Calculated properties

1. Au_5 on bare Si(100)-p(2×2) with tilted (buckled) dimers, lowest-energy isomer identified, without surface reaction: rev-vdW-DF2 (remark: the same calculation in r2SCAN+rVV10 missed its lab check) E_f/atom, referenced to the bulk metal -0.08 eV, binding energy per atom relative to free atoms (positive = bound) 3.45 eV